DFT results

Task: estimate the rSCAN result for As<sub>Se</sub> (site 3 of 3) in W<sub>2</sub>SSe<sub>3</sub> [P3m1] (16.7% As doping).
Answer: computed largest spacing between adjacent energy levels near the Fermi level 0.670 eV and computed occupied-unoccupied gap 0.000 eV